Calculated properties

1. ordered W₀.₅Mo₀.₅S₀.₂₅Se₁.₇₅ (space group P3m1, no. 156): DFT (LDA) formation energy -0.67 eV per atom
2. VNbCN (space group R3m): DFT (LDA) formation energy -1.11 eV per atom
3. In₆AlN₂As₅ (space group Cm, no. 8): DFT-PBEsol formation energy -0.08 eV per atom
4. HfPtS4 (space group P2/m): DFT-PBE (remark: doubtful: it includes the strain energy of another functional's geometry) formation energy -0.89 eV per atom